Computed values

Crystal, Space group, Case, Theory, Remark, Result
GaAlO₃, "R3c, #161", -, MACE-MPA-0 (machine-learned potential), -, frequency of the lowest Γ-point optical mode (negative values denote imaginary frequencies) 185.3 cm^-1
CsK₃Cl₄, "Pm-3m, #221", -, CHGNet 0.3.0 (machine-learned potential), -, frequency of the lowest Γ-point optical mode (negative values denote imaginary frequencies) 29.58 cm^-1
AgZn, "P4/mmm, #123", -, PET-MAD-S 1.6 (machine-learned potential), -, frequency of the lowest Γ-point optical mode (negative values denote imaginary frequencies) 151.6 cm^-1
CaF2-type NiSi₂, -, at 1.5 GPa, PBEsol, -, frequency of the lowest Γ-point optical mode (negative values denote imaginary frequencies) 319.1 cm^-1
TaNbCN, "P4/mmm, #123", -, PBE, -, frequency of the lowest Γ-point optical mode (negative values denote imaginary frequencies) 119.4 cm^-1
GaAs, -, "-2.4% biaxial strain in the (001) plane, other dimensions held", PBE, -, frequency of the lowest Γ-point optical mode (negative values denote imaginary frequencies) 267.5 cm^-1
fluorite-type CoSi₂, -, "+1.5% biaxial strain in the (001) plane, other dimensions held", PBEsol, -, frequency of the lowest Γ-point optical mode (negative values denote imaginary frequencies) 316.9 cm^-1
KBiO₂, "P6₃/mmc, #194", -, SevenNet-l3i5 (machine-learned potential), -, frequency of the lowest Γ-point optical mode (negative values denote imaginary frequencies) -165.5 cm^-1
wurtzite MgTe, -, -1.2% biaxial strain in the (0001) plane, PBEsol, -, frequency of the lowest Γ-point optical mode (negative values denote imaginary frequencies) 34.94 cm^-1; average electronic part of the relative permittivity 5.584
V₅HfCN₅, "P3m1, #156", -, GFN1-xTB (tight binding), -, frequency of the lowest Γ-point optical mode (negative values denote imaginary frequencies) 62.12 cm^-1
RuCoNi₂Si₈, "R3m, #160", -, SevenNet-0 (machine-learned potential), -, frequency of the lowest Γ-point optical mode (negative values denote imaginary frequencies) 41.69 cm^-1
AuCu3-type LuGa₃, -, +3% uniaxial strain along [111], BLYP, -, frequency of the lowest Γ-point optical mode (negative values denote imaginary frequencies) 37.15 cm^-1
KMgBi, "P4/nmm, #129", -, LDA, -, frequency of the lowest Γ-point optical mode (negative values denote imaginary frequencies) 55.80 cm^-1
Cd2AsI, P3m1, +1.5% shear strain between [0001] and [1-100], revPBE+D3, -, frequency of the lowest Γ-point optical mode (negative values denote imaginary frequencies) 28.97 cm^-1
HfNb5CN5, P4mm, -, PET-OMat-S (machine-learned potential), -, frequency of the lowest Γ-point optical mode (negative values denote imaginary frequencies) 27.79 cm^-1
rutile GeO2, P42/mnm, -, PET-MAD-S 1.6 (machine-learned potential), -, frequency of the lowest Γ-point optical mode (negative values denote imaginary frequencies) 169.4 cm^-1
wurtzite SiGe, P63mc, +3% biaxial strain in the (0001) plane, PBEsol, -, frequency of the lowest Γ-point optical mode (negative values denote imaginary frequencies) 65.62 cm^-1
SbBP₂, "P3m1, #156", -, PBEsol, -, frequency of the lowest Γ-point optical mode (negative values denote imaginary frequencies) 69.89 cm^-1
Hf₃W₃Al₂C₄, "P3m1, #156", -, SevenNet-l3i5 (machine-learned potential), -, frequency of the lowest Γ-point optical mode (negative values denote imaginary frequencies) 24.78 cm^-1
Ni₃In, "Pm-3m, #221", -, PBEsol, -, frequency of the lowest Γ-point optical mode (negative values denote imaginary frequencies) 133.7 cm^-1
BaZrO₂Se, "P4/mmm, #123", at 2.5 GPa, PET-MAD-S 1.6 (machine-learned potential), -, frequency of the lowest Γ-point optical mode (negative values denote imaginary frequencies) -108.8 cm^-1
FeCoPt, "Imm2, #44", -, SevenNet-l3i5 (machine-learned potential), doubtful: it relaxed to a cell whose proportions differ from the given one's by over 8%, frequency of the lowest Γ-point optical mode (negative values denote imaginary frequencies) 109.1 cm^-1
TiRuO4, P21/c, -, MACE-MPA-0 (machine-learned potential), -, frequency of the lowest Γ-point optical mode (negative values denote imaginary frequencies) -109.3 cm^-1
SnGe₄S₂Se₃, "R3m, #160", -, PET-OMat-S (machine-learned potential), -, frequency of the lowest Γ-point optical mode (negative values denote imaginary frequencies) 36.29 cm^-1